DFT results

Cs2AgRhF6 (Fm-3m) was studied in MS1, where its CBM effective mass equals 0.81 mₑ. In8Se7S (R3m) was studied in r²SCAN+D3(BJ), where its CBM effective mass equals 0.12 mₑ. Cs2KCrBr6 (Fm-3m, no. 225) was studied in r2SCAN, where its CBM effective mass equals 1.02 mₑ. Within r²SCAN+rVV10, a 2D slab of HfSeH2 (R-3m, no. 166) (2 layers thick) is found to have a CBM effective mass of 0.69 mₑ. CaMg2S3 (Immm, no. 71) was studied in HSE06 (remark: doubtful), where its CBM effective mass equals 0.42 mₑ. Within r2SCAN, Sr2Sc2O5 (C2/m) is found to have a CBM effective mass of 0.91 mₑ. ordered Cs0.5K0.5AlTe2 (C2, no. 5) was studied in r2SCAN, where its CBM effective mass equals 0.75 mₑ. A 2D slab of ordered InTe0.5Se0.5 (Cm, no. 8) (layer number N = 1) was studied in HSE06+D3, where its CBM effective mass equals 0.35 mₑ. A 2D slab of ordered Hf0.5Zr0.5S1.5Se0.5 (C2/m, no. 12) (2 layers thick) was studied in LDA, where its CBM effective mass equals 0.36 mₑ. Within SCAN+rVV10, ordered Ba0.75Ca0.25O (Pm-3m, no. 221) is found to have a CBM effective mass of 0.52 mₑ. Within LDA, Cs2PbCl6 (P-3m1, no. 164) is found to have a CBM effective mass of 0.67 mₑ. Within PBEsol, K2SrZn2S4 (C2/m) is found to have a CBM effective mass of 0.28 mₑ. Within BEEF-vdW, MgBeZn2O4 (I-42m) is found to have a CBM effective mass of 0.32 mₑ. Hf2SeS3 (Pm) was studied in r²SCAN+D3(BJ), where its CBM effective mass equals 0.51 mₑ. A sheet of Hf3Zr2S2Se8 (Cm) (2 layers) was studied in rVV10 (remark: doubtful), where its CBM effective mass equals 0.38 mₑ. MgGeN2 (I-42d, no. 122) was studied in PBEsol, where its CBM effective mass equals 0.23 mₑ.